Simulation summary

crystal, space group, method, remark, formation energy from the elements [eV atom⁻¹]
AuSTe2, "Cm, #8", PET-MAD-S 1.6 (machine-learned potential), -, 0.01
ordered HfS1.25Se0.75, "Pm, #6", optB88-vdW, doubtful: it includes the strain energy of another functional's geometry, -1.72
ScZnZr2, "I-4m2, #119", vdW-DF, doubtful: it includes the strain energy of another functional's geometry, -0.14
CNORb, "R3m, #160", vdW-DF2, -, -1.20
GaRu2SiY, "I4mm, #107", hybrid DFT (HSE06), doubtful: it includes the strain energy of another functional's geometry, -0.82
AlOZr6, "R-3, #148", mBEEF, -, -0.81
Cu4W, "I4/mmm, #139", MACE-MPA-0 (machine-learned potential), -, 0.15
AuCs3SSe, "R3c, #161", DFT (PBEsol), -, -0.98
In5AlN6, P31m, PET-OMat-S (machine-learned potential), -, -0.20
AsCu2, "P4/nmm, #129", MACE-MPA-0 (machine-learned potential), -, 0.02
Al2As3In2N, "P-4m2, #115", PET-OMat-S (machine-learned potential), -, -0.20
AgAuY2, "Fm-3m, #225", hybrid DFT (HSE06), -, -0.63
FeLu3Sb, "Pm-3m, #221", DFT (PBEsol), -, -0.18
NbNiPt, "C2/c, #15", PET-OMat-S (machine-learned potential), -, -0.47
Al4NbTi3, "Pm, #6", rSCAN, doubtful: it includes the strain energy of another functional's geometry, -0.41
CoIrNi2Si6W2, "Fmm2, #42", PET-OMat-S (machine-learned potential), -, -0.22
Al6NbNi4Ta, "I4/mmm, #139", DFT (PBEsol), -, -0.55
AsGa2In3Sb4, "R3m, #160", PET-OMAD-S (machine-learned potential), -, -0.10
TiNbC2, P-6m2, DFT (r2SCAN), -, -0.72
K2Li2SeTe, "Pmc2_1, #26", DFT (r2SCAN), -, -1.29
titanium orthosilicate, "I-4m2, #119", DFT (r2SCAN), -, -3.06
BeBr2ClCs, "Cmc2_1, #36", PBEsol+D3(BJ), doubtful: it includes the strain energy of another functional's geometry, -1.70
Cu2Ge, Fm-3m, r²SCAN-L, -, 0.16
Ga2Ge3La4Sn3, "C2, #5", DFT (PBEsol), -, -0.67